formula & space group & method & formation enthalpy [eV/atom] \\
\hline
K3CrH6 & Fm-3m & HSE06 & -0.26 \\